DFT results

BEEF-vdW on rescaled rev-vdW-DF2 geometries run on subsurface interstitial H under the ferromagnetic Ni(111) surface, the most weakly bound atom of an adsorbed layer of 14.7 H atoms/nm² (7 per cell), with the others left on the surface, most stable site 2.15 to 4.3 Å deep (remark: the same calculation in rev-vdW-DF2 missed its lab check on pure metals) finished: energy relative to H on the surface = 0.58 eV
r²SCAN+rVV10 on rescaled rev-vdW-DF2 geometries run on subsurface interstitial H under the Al-terminated NiAl(100) surface, the most weakly bound atom of an adsorbed layer of 10.6 H atoms/nm² (7 per cell), with the others left on the surface, most stable site 2.15 to 4.3 Å deep (remark: the same calculation in rev-vdW-DF2 missed its lab check on pure metals) finished: energy relative to H on the surface = 0.89 eV